Calculated properties

When Au1 Br6 Pu1 in C2/m is calculated with r²SCAN+rVV10, the ΔHf is -1.00 eV atom⁻¹.